Calculations on orthorhombic Pt5Pd (Cmmm) with HISS+SOC yield a density of states within about 0.2 eV of the Fermi level of 1.046 states/eV per atom. Calculations on tetragonal Ta2MoLi (P4/mmm) (lattice fixed to that of Ta2MoZn) with optB88-vdW yield a density of states within about 0.2 eV of the Fermi level of 0.803 states/eV per atom and a mean Fermi velocity of 3.755 10⁵ m/s. Calculations on L12 TiCo3 (Pm-3m) (+1.2% biaxial strain in the (110) plane) with PBEsol yield a density of states within about 0.2 eV of the Fermi level of 1.245 states/eV per atom, a mean Fermi velocity of 2.321 10⁵ m/s, a spin polarisation near the Fermi level of -56.06 %, a largest spin moment on one atom of 1.045 μB, an energy relative to the unstrained cell of 3.399 meV/atom and a mean in-plane stress, positive in tension of 4.390 GPa. Calculations on TiO (P-62m) with HSE06 yield a density of states within about 0.2 eV of the Fermi level of 0.062 states/eV per atom. Calculations on monoclinic TiSn2Se6 (C2/m) (uniaxial strain ε = -1.2% along [010]) with rVV10 yield a density of states within about 0.2 eV of the Fermi level of 0.378 states/eV per atom, an energy relative to the unstrained cell of 0.927 meV/atom and a uniaxial stress, positive in tension of -0.709 GPa. Calculations on Hf2TiAl (P4/mmm) with rev-vdW-DF2 yield a density of states within about 0.2 eV of the Fermi level of 0.864 states/eV per atom and a mean Fermi velocity of 2.314 10⁵ m/s. Calculations on Si2C (I-4m2) (on the lattice of Ge2C) with PBEsol yield a density of states within about 0.2 eV of the Fermi level of 0.094 states/eV per atom. Calculations on NbMo7 (I4/mmm) with WC yield a density of states within about 0.2 eV of the Fermi level of 0.586 states/eV per atom. Calculations on FeGa2O4 (P-3m1) with r²SCAN+rVV10 yield a density of states within about 0.2 eV of the Fermi level of 0.294 states/eV per atom, a spin polarisation near the Fermi level of -86.73 %, a shear modulus (Hill average) of 44.24 GPa, a Young's modulus (Hill average) of 117.8 GPa, an elastic constant C11 of 260.1 GPa and an elastic constant C12 of 131.4 GPa. Calculations on AlSn3Cu2 (Fmm2) (-2.4% uniaxial strain along [010]) with r2SCAN yield a density of states within about 0.2 eV of the Fermi level of 0.331 states/eV per atom, an energy relative to the unstrained cell of 3.437 meV/atom and a uniaxial stress, positive in tension of -2.324 GPa. Calculations on hexagonal Ag3Zn (P6_3/mmc) with PBEsol yield a density of states within about 0.2 eV of the Fermi level of 0.252 states/eV per atom. With r2SCAN, we obtain for cubic Sr2ZrAlO6 (Fm-3m) a density of states within about 0.2 eV of the Fermi level of 0.456 states/eV per atom, a shear modulus (Hill average) of 92.18 GPa, a Young's modulus (Hill average) of 233.4 GPa, an elastic constant C11 of 302.7 GPa, an elastic constant C12 of 98.17 GPa and an elastic constant C44 of 86.01 GPa. With r2SCAN, we obtain for orthorhombic CrRh (Pmma) a density of states within about 0.2 eV of the Fermi level of 1.008 states/eV per atom and a mean Fermi velocity of 3.566 10⁵ m/s. With rev-vdW-DF2, we obtain for hexagonal CdHfZn4 (P6/mmm) a density of states within about 0.2 eV of the Fermi level of 0.294 states/eV per atom. With WC, we obtain for rhombohedral Sc2SiTe (R-3m) (+2% isotropic strain within the (10-10) plane) a density of states within about 0.2 eV of the Fermi level of 0.218 states/eV per atom and a mean Fermi velocity of 5.241 10⁵ m/s. With OFR2, we obtain for tetragonal LaPdSi (I4_1md) (uniaxial strain ε = +1.5% along [110]) a density of states within about 0.2 eV of the Fermi level of 0.615 states/eV per atom, an energy relative to the unstrained cell of 1.243 meV/atom and a uniaxial stress, positive in tension of 1.256 GPa. Calculations on BiTe (Fm-3m) (on the lattice of InTe) with r2SCAN yield a density of states within about 0.2 eV of the Fermi level of 0.671 states/eV per atom and a mean Fermi velocity of 13.38 10⁵ m/s. Calculations on hexagonal BaCd2 (P6/mmm) with optB88-vdW yield a density of states within about 0.2 eV of the Fermi level of 0.819 states/eV per atom. Calculations on Ta2GaC MAX phase (+2.4% biaxial strain parallel to (0001), zero out-of-plane strain) with MS-PBEl yield a density of states within about 0.2 eV of the Fermi level of 0.408 states/eV per atom, an energy relative to the unstrained cell of 23.36 meV/atom and a mean in-plane stress, positive in tension of 10.13 GPa. With PBEsol, we obtain for rhombohedral AlB (R-3m) a density of states within about 0.2 eV of the Fermi level of 0.195 states/eV per atom, a mean Fermi velocity of 12.91 10⁵ m/s, a shear modulus (Hill average) of 94.28 GPa, a Young's modulus (Hill average) of 232.0 GPa, an elastic constant C11 of 373.9 GPa and an elastic constant C12 of 63.98 GPa. Calculations on cubic YAg4In (F-43m) with optB88-vdW (remark: doubtful: the average over energy may be far from the value at the Fermi level itself, and can even change the other way) yield a density of states within about 0.2 eV of the Fermi level of 0.161 states/eV per atom. Calculations on monoclinic VMoS4 (Pm) with SCAN+rVV10 yield a density of states within about 0.2 eV of the Fermi level of 0.432 states/eV per atom. With r2SCAN, we obtain for hexagonal Sr2NiCuSb2 (P-6m2) (+1.2% isotropic strain within the (0001) plane) a density of states within about 0.2 eV of the Fermi level of 0.615 states/eV per atom, an energy relative to the unstrained cell of 3.661 meV/atom and a mean in-plane stress, positive in tension of 1.754 GPa. Calculations on hexagonal Sr3Si5 (P-62m) with r2SCAN yield a density of states within about 0.2 eV of the Fermi level of 0.333 states/eV per atom. With WC, we obtain for orthorhombic MnCoPtNi (Pmmm) (+1.5% isotropic strain within the (001) plane) a density of states within about 0.2 eV of the Fermi level of 1.218 states/eV per atom, a mean Fermi velocity of 2.709 10⁵ m/s, a spin polarisation near the Fermi level of -23.76 % and a largest spin moment on one atom of 3.316 μB. Calculations on monoclinic Ta2O3 (C2/c) with SCAN yield a density of states within about 0.2 eV of the Fermi level of 0.201 states/eV per atom. With PBEsol, we obtain for trigonal CoPdNi4 (P3m1) (uniaxial strain ε = +1.2% along [11-20]) a density of states within about 0.2 eV of the Fermi level of 1.413 states/eV per atom, a spin polarisation near the Fermi level of -74.62 %, a largest spin moment on one atom of 1.761 μB, an energy relative to the unstrained cell of 1.410 meV/atom and a uniaxial stress, positive in tension of 3.134 GPa. Calculations on VWSe2Te2 (P-6m2) with PBEsol yield a density of states within about 0.2 eV of the Fermi level of 0.259 states/eV per atom, a spin polarisation near the Fermi level of -14.55 % and a largest spin moment on one atom of 1.171 μB. Calculations on tetragonal Mo2RuNi (P4/mmm) with BLYP yield a density of states within about 0.2 eV of the Fermi level of 0.710 states/eV per atom and a mean Fermi velocity of 4.819 10⁵ m/s. With SOGGA, we obtain for tetragonal Ni2PtMn (P4/mmm) a density of states within about 0.2 eV of the Fermi level of 1.056 states/eV per atom, a mean Fermi velocity of 2.704 10⁵ m/s, a spin polarisation near the Fermi level of 17.99 % and a largest spin moment on one atom of 3.253 μB. With TM, we obtain for trigonal CoPd2Si6 (P-3m1) a density of states within about 0.2 eV of the Fermi level of 0.187 states/eV per atom. Calculations on hexagonal Ta2Al (P6_3/mmc) with LDA yield a density of states within about 0.2 eV of the Fermi level of 0.649 states/eV per atom.